Simulation summary

Mg-W co-doped wurtzite GaN with 25% Mg and 8.33% W on the cation sites, σ = 0, monodomain, single SQS configuration, Ga32Mg12W4N48 | DFT-r2SCAN (remark: not checked against measurements) | piezoelectric constant e33: 0.93 C/m² | piezoelectric constant e31: -0.33 C/m² | piezoelectric constant e15: -0.23 C/m² | piezoelectric constant e31,f of a clamped film: -0.63 C/m²
α-quartz SiO2 (P3221, trigonal), P_O defect, defect charge 0, C1 point symmetry | DFT-r2SCAN | mean distance from P to 2 Si neighbours (for the defect's P): 2.162 Å | net spin moment: 1 μB
gas-phase dissociative ionization e⁻ + SiH2(NCMe) → SiH(NCMe) + H⁺ + 2 e⁻, NCMe: acetonitrile | CCSD(T)//ωB97X-D3(BJ) (remark: not checked against measurements) | thermochemical threshold energy at 0 K: 16.76 eV
monoclinic ZrO2, S_O defect, global-minimum configuration found for each charge state | DD-r2SCAN (remark: not checked against measurements) | lowest principal value of the elastic dipole (positive if it expands the crystal) (charge +2, Fermi level at the valence band top): 3.9 eV | middle principal value of the elastic dipole (positive if it expands the crystal) (charge +2, Fermi level at the valence band top): 10.1 eV | highest principal value of the elastic dipole (positive if it expands the crystal) (charge +2, Fermi level at the valence band top): 18.2 eV
tetragonal P42/nmc phase of ZrO2 with Y (6.25% of cation sites) and Gd (6.25% of cation sites), charge-balanced by vacancies on 3.12% of the O sublattice, zero external stress, random alloy modelled by one Zr28Y2Gd2O62 SQS | r2SCAN+rVV10 (remark: this method missed its lab check; a more distorted form of the stress-free polar phase is lower) | energy relative to the polar Pca21 phase: -56.2 meV per formula unit
bare ruthenium(0001), reaction SiH3(nBu) → C4H11Si* + H* (by C-H scission; SiH3(nBu) = butylsilane), 1.01 nm² supercell | optB88-vdW//r2SCAN+rVV10 (remark: not checked against measurements; other bonds change too) | reaction energy (from the separated reactants to the adsorbed products): -2.18 eV
CH3O(ads) on Ni(111) | r2SCAN+rVV10//rev-vdW-DF2 (remark: the same calculation in rev-vdW-DF2 missed its lab check) | formation energy (against CH4(g), H2O(g) and H2(g)): 0.31 eV
gas-phase reaction Ga(EtCp) → Ga + EtCp | a collision-limit estimate on r2SCAN-D4//PBE0-D3(BJ) (remark: not checked against measurements) | log10 of an upper bound on the high-pressure rate constant in s⁻¹ (200 °C): -19.9 | log10 of an upper bound on the high-pressure rate constant in s⁻¹ (300 °C): -13.4 | log10 of an upper bound on the high-pressure rate constant in s⁻¹ (400 °C): -8.9
reactant complex of the gas-phase ligand exchange IrCp(CO)2 + AlH3 → IrH(CO)2 + AlH2Cp, S = 0 | ωB97X-D3(BJ) | Al-C distance (bond that the reaction forms): 3.15 Å | Al-C Mayer bond order (bond that the reaction forms): 0.08
gas-phase dissociative electron attachment e⁻ + ZnMe(iBu) → ZnMe⁻ + iBu | r2SCAN-D4//ωB97X-D3(BJ) (remark: not checked against measurements) | thermochemical threshold energy at 0 K: 2.04 eV
amorphous gallium zinc oxide with an atomic Ga:Zn ratio of 1:1, Ga atom (neighbours O at 1.84, 1.85, 1.86 and 1.95 Å; nearest metal Zn at 2.76 Å; 4.65 Å from the defect) at an O vacancy (charge +1; the missing O was bonded to 1 Ga and 2 Zn; nearest metals Zn at 1.6 Å, Zn at 2.0 Å, Ga at 2.8 Å, Ga at 3.2 Å and Ga at 3.4 Å) | DFT-r2SCAN (remark: a learned potential made the glass; this form is never the stable one in HSE06) | net s spin on the atom (in its PAW sphere): 0.003 electrons | net p spin on the atom (in its PAW sphere): 0.001 electrons | net d spin on the atom (in its PAW sphere): 0.000 electrons
Cl-covered Si0.5Ge0.5(100) surface (2×1, 1 Cl on each dimer atom), etch step (*Si)GeCl3 → *SiCl + GeCl2(g) (GeCl2 leaving; once the site has reacted with 2 HCl), Ge site with initial bond lengths Ge–Cl 2.15, 2.16, 2.16 Å and Ge–Si 2.45 Å, 2.16 and 2.45 Å bonds cleaved, 1.22 nm² cell | RPBE//r2SCAN+rVV10 (remark: not checked against measurements; includes the strain of a crowded layer; may include the relief of strain in an etched pit; one random arrangement of the alloy) | reaction energy (to the adsorbed products, before desorption): -1.04 eV
CF3C(O)2CHC(O)CF2O* → CF2C(O)CHC(CF3)(O)O* + O* on Cu(111) | r2SCAN+rVV10//rev-vdW-DF2 (remark: the same calculation in rev-vdW-DF2 missed its lab check) | activation barrier from the adsorbed reactant: 1.75 eV
gaseous Al(C2H5)Br2 | PBE0-D3(BJ) | Al-Br distance (centre to ligand): 2.248 Å | Al-C distance (centre to ligand): 1.94 Å | intrinsic atomic orbital charge on the central Al: 0.92 e | Bader charge on the central Al: 2.28 e
HF adsorbed on Mo/Si-terminated tetragonal MoSi2(110) | rev-vdW-DF2 (remark: this method missed its lab check) | adsorption energy (negative if bound): -0.36 eV
H-covered 4H-SiC(000-1) with bilayer steps, apart from the reacting sites, reaction H2O(g) → OH* + H* (dissociative adsorption; OH goes to the Si atom and H to the C atom) at an atom of a step's edge and a top atom bonded to it (bare Si and bare C), 2.62 nm² surface cell | transition-state theory on HSE06-D3(BJ)//r2SCAN+rVV10 (remark: r2SCAN+rVV10 missed its lab check on barriers) | log10 of the rate of crossing the barrier in s⁻¹ (from the gas at 1 Torr, per free site, 1350 °C): 4.7 | log10 of the rate of crossing the barrier in s⁻¹ (from the gas at 1 Torr, per free site, 1600 °C): 4.5 | log10 of the rate constant of crossing the barrier in s⁻¹ (from the adsorbed state, 1350 °C): 12.6 | log10 of the rate constant of crossing the barrier in s⁻¹ (from the adsorbed state, 1600 °C): 12.6
hydroxylated monoclinic HfO2(-111) surface (2.3 terminal OH/nm², 2.3 bridging OH/nm²), C atom (bonded to H and 2 O) of intact adsorbed HCOOH, adsorption density 0.76 nm⁻² | r2SCAN+rVV10 (remark: at best metastable, as a reacted form is lower) | bond length C-H: 1.09 Å | shortest bond length C-O: 1.23 Å | longest bond length C-O: 1.29 Å | height above the adsorbate-free surface's top heavy atom: 1.2 Å
an isolated pair of neutral He and Tc atoms, lowest electronic state found, relative to the separate atoms | scalar-relativistic PBE0 (remark: not checked against measurements) | interaction energy (1.3 Å apart): 4.163 eV | interaction energy (1.4 Å apart): 2.797 eV | interaction energy (1.5 Å apart): 2.039 eV | interaction energy (1.6 Å apart): 1.618 eV | interaction energy (1.8 Å apart): 0.831 eV | interaction energy (2 Å apart): 0.482 eV
non-crystalline HfAl2O5, reaction Hf-O + HF → Hf-F + H-O of one molecule with one Hf-O bond, lowest obtained in a survey of bonds of the same type | r2SCAN+rVV10 (remark: this method missed its lab check on reaction energies; a learned potential made the glass; the search is unsure in glasses with a metal; the attacked bond doesn't fully break) | reaction energy (from the free gas and the empty glass, negative if favourable): -1.45 eV
gas-phase reaction TiHCl3 → TiCl3 + H | a collision-limit estimate on PBE0-D3(BJ) (remark: not checked against measurements) | log10 of an upper bound on the high-pressure rate constant in s⁻¹ (200 °C): -5.5 | log10 of an upper bound on the high-pressure rate constant in s⁻¹ (300 °C): -1.7 | log10 of an upper bound on the high-pressure rate constant in s⁻¹ (400 °C): 1.0
gas-phase dissociative electron attachment e⁻ + GaMe2(NSi2H6) → GaMe(NSi2H6) + CH3⁻ | B2GP-PLYP-D3(BJ)//ωB97X-D3(BJ) (remark: not checked against measurements) | thermochemical threshold energy at 0 K: 3.25 eV
β-Ga2O3 (C2/m), F on O's site next to a vacancy of Ga, charge -2, on the Ga site with 4 O at 1.84 to 1.87 Å, the Ga site with 4 O at 1.84 to 1.87 Å, the Ga site with 4 O at 1.84 to 1.87 Å and the O site with 3 Ga at 1.84 to 1.94 Å, atom: O with 3 Ga at 1.89 to 1.94 Å, 2.0 Å from the defect | PBEsol ΔSCF on r2SCAN geometries (remark: such values missed their lab check) | core-level O 1s binding-energy shift (relative to the same site in the perfect crystal): -1.75 eV | core-level O 1s binding-energy shift (relative to the mean over O's sites in the perfect crystal): -1.64 eV
the reaction Si(CH3)2* → SiCH3* + CH3* on W(110) | rev-vdW-DF2 (remark: not checked against measurements) | reaction energy (each species adsorbed separately): -1.01 eV
corundum (Al2O3), Br_O defect, total magnetic moment 1 μB for q = +4 and 2 μB for q = +3, metastable configuration at q = +3 | DFT-HSE06 (remark: it has rearranged away from the named sites; one charge is never the lowest (negative U); the spin is unsure; an unsure charge correction; such energies were too low in their lab check) | vertical emission energy if radiative (electron capture at charge +4): 4.41 eV | vertical photoionization energy (hole release from charge +4): 3.70 eV